Simulation summary

gas-phase reaction SiMe4 + H2O → SiMe3(OH) + CH4
functional: PBE0-D3(BJ)
heat of reaction at 298 K (ΔH, negative if exothermic): -95.3 kJ/mol
ΔS(298 K, 1 bar) for the reaction: 11 J/(mol K)

gas-phase reaction Al(N(CH3)2)2(dmap) → Al(CH3N(CH3)CH2CH(CH2)O)(N(CH3)2) + HN(CH3)2, dmap: 1-dimethylamino-2-propoxide
functional: r²SCAN-D4//PBE0-D3(BJ)
remark: not checked against measurements
ΔH_rxn at 298 K: 207.2 kJ/mol

gas-phase abstraction Rh(EtCp)(chd) + H → Rh(cyclo[C(CH2CH2)CHCHCHCH])(chd) + H2, chd: 1,3-cyclohexadiene
functional: PBE0-D3(BJ)//ωB97X-D3(BJ)
remark: the same calculation in ωB97M-V missed its lab check on transition metals' reaction enthalpies
heat of reaction ΔH at 298 K: -7.8 kJ/mol

gas-phase reaction Al(CH3O)(CH3)2 → Al(CH3)2 + CH3O
functional: r²SCAN-D4//PBE0-D3(BJ)
remark: not checked against measurements
ΔH_rxn at 298 K: 457.2 kJ/mol

PtCl2(CO)2 + Si2H6 → Pt(SiH3)Cl(CO)2 + SiH3Cl (silylation, gas phase)
functional: PW6B95-D3(BJ)//ωB97X-D3(BJ)
remark: not checked against measurements
heat of reaction ΔH at 298 K: -109.1 kJ/mol

the gas-phase reaction Zr(NHtBu)(NMe2)3 → Zr(NH2)(NMe2)3 + Me2C=CH2
functional: ωB97M-V//PBE0-D3(BJ)
remark: not checked against measurements
heat of reaction at 298 K (ΔH, negative if exothermic): 69.9 kJ/mol
reaction Gibbs free energy at 298 K and 1 bar: 10 kJ/mol
reaction Gibbs free energy at 500 K and 1 bar: -33 kJ/mol
reaction Gibbs free energy at 700 K and 1 bar: -76 kJ/mol

gas-phase reaction SiMe(NMe2)3 + H2O → Si(NMe2)3(OH) + CH4
functional: ωB97M-V//PBE0-D3(BJ)
heat of reaction at 298 K (ΔH, negative if exothermic): -115.1 kJ/mol
reaction Gibbs free energy at 298 K and 1 bar: -113 kJ/mol
reaction Gibbs free energy at 500 K and 1 bar: -112 kJ/mol
reaction Gibbs free energy at 700 K and 1 bar: -111 kJ/mol

reaction HfI4(g) + SiH3N(CH3)2(g) → Hf(N(CH3)2)I3(g) + SiH3I(g) (ligand exchange)
functional: PBE0-D3(BJ)//ωB97X-D3(BJ)
remark: not checked against measurements
heat of reaction ΔH at 298 K: 11.2 kJ/mol

gas-phase reaction W(NEt2)6 + H2O → W(NEt2)5(OH) + HNEt2
functional: ωB97M-V//PBE0-D3(BJ)
remark: not checked against measurements
heat of reaction at 298 K (ΔH, negative if exothermic): -81.9 kJ/mol
reaction Gibbs free energy at 298 K and 1 bar: -102 kJ/mol
reaction Gibbs free energy at 500 K and 1 bar: -116 kJ/mol
reaction Gibbs free energy at 700 K and 1 bar: -131 kJ/mol

addition reaction OsO4 + H2 → OsO2(OH)2 in the gas phase
functional: PW6B95-D3(BJ)//ωB97X-D3(BJ)
remark: not checked against measurements
heat of reaction ΔH at 298 K: -131.3 kJ/mol

gas-phase reaction NiCp(NO) → NiCp + NO
functional: PBE0-D3(BJ)
remark: not checked against measurements
ΔH_rxn at 298 K: 272.9 kJ/mol
reaction entropy change, ΔS_r, at 298 K and 1 bar: 190 J/(mol K)

gas-phase reaction ZrBr4 + HF → ZrFBr3 + HBr
functional: ωB97M-V//PBE0-D3(BJ)
remark: not checked against measurements
heat of reaction at 298 K (ΔH, negative if exothermic): -26.5 kJ/mol
reaction Gibbs free energy at 298 K and 1 bar: -33 kJ/mol
reaction Gibbs free energy at 500 K and 1 bar: -38 kJ/mol
reaction Gibbs free energy at 700 K and 1 bar: -43 kJ/mol

gas-phase reaction Al(C2H5)2(dmap) → Al(C2H5)(dmap) + C2H5, dmap: 1-dimethylamino-2-propoxide
functional: CCSD(T)//PBE0-D3(BJ)
remark: not checked against measurements
ΔH_rxn at 298 K: 337.4 kJ/mol

gas-phase reaction SnMe3(NEtMe) → SnHMe3 + MeN=CHMe
functional: PBE0-D3(BJ)
remark: not checked against measurements
heat of reaction at 298 K (ΔH, negative if exothermic): 76.2 kJ/mol
ΔS(298 K, 1 bar) for the reaction: 166 J/(mol K)

the gas-phase reaction CoCl2 → CoCl + Cl
functional: optB88-vdW//PBE0-D3(BJ)
ΔH_rxn at 298 K: 397.0 kJ/mol

gas-phase reaction SbH2(vinyl) → SbH3 + C2H2
functional: PBE0-D3(BJ)
remark: not checked against measurements
heat of reaction at 298 K (ΔH, negative if exothermic): 167.8 kJ/mol
ΔS(298 K, 1 bar) for the reaction: 127 J/(mol K)

the gas-phase reaction AlH2Br → AlH + HBr
functional: RPBE//PBE0-D3(BJ)
remark: the same calculation in ωB97M-V missed its lab check
ΔH_rxn at 298 K: 253.6 kJ/mol

gas-phase reaction Rh(EtCp)(cod) → Rh(cyclo[C(CH2)CHCHCHCH])(cod) + CH3, cod: 1,5-cyclooctadiene
functional: PBE0-D3(BJ)
remark: not checked against measurements
ΔH_rxn at 298 K: 321.1 kJ/mol
reaction entropy change, ΔS_r, at 298 K and 1 bar: 172 J/(mol K)

gas-phase reaction Al(CH2CHCH2)(C2H5)2 → Al(CH2CHCH2)(C2H5) + C2H5
functional: CCSD(T)//PBE0-D3(BJ)
remark: not checked against measurements
ΔH_rxn at 298 K: 307.6 kJ/mol

gas-phase ligand-exchange reaction Ga(CH3)3 + SiH2Cl2 → Ga(CH3)2Cl + SiH2ClCH3
functional: PBE0-D3(BJ)//ωB97X-D3(BJ)
remark: not checked against measurements
heat of reaction ΔH at 298 K: -66.2 kJ/mol

the gas-phase ligand exchange SiBr4 + BH3 → SiHBr3 + BH2Br
functional: PBE0-D3(BJ)//ωB97X-D3(BJ)
remark: not checked against measurements
heat of reaction ΔH at 298 K: -12.0 kJ/mol

vapor-phase abstraction reaction of TiF4 with hydrogen atoms producing TiF3 and HF
functional: ωB97M-V//ωB97X-D3(BJ)
remark: this method missed its lab check on transition metals' reaction enthalpies
heat of reaction ΔH at 298 K: -26.5 kJ/mol
ΔG_rxn (100 °C, 1 bar): -46.4 kJ/mol
ΔG_rxn (200 °C, 1 bar): -51.3 kJ/mol
ΔG_rxn (300 °C, 1 bar): -55.9 kJ/mol
ΔG_rxn (400 °C, 1 bar): -60.3 kJ/mol

gas-phase reaction Al(OEt)3 → Al(OH)(OEt)2 + C2H4
functional: ωB97M(2)//PBE0-D3(BJ)
remark: not checked against measurements
heat of reaction at 298 K (ΔH, negative if exothermic): 51.5 kJ/mol

the gas-phase reaction Zn(OEt)2 → Zn(OH)(OEt) + C2H4
functional: ωB97M-V//PBE0-D3(BJ)
remark: not checked against measurements
heat of reaction at 298 K (ΔH, negative if exothermic): 49.1 kJ/mol
reaction Gibbs free energy at 298 K and 1 bar: 0.0 kJ/mol
reaction Gibbs free energy at 500 K and 1 bar: -36 kJ/mol
reaction Gibbs free energy at 700 K and 1 bar: -73 kJ/mol